We ran PW91 on a 2D form of HfS2 and found that its mean electron mass is 0.44 electron masses. We ran r²SCAN on Sn3Si2GeO12 (P2) (at 2.5 GPa) and found that its mean electron mass is 0.40 electron masses.